Crystal; Symmetry; Theory; Maximum spin magnetic moment on a single atom [μ_B]
FeBe8Si4; C2/m; DFT (PBE); 2.260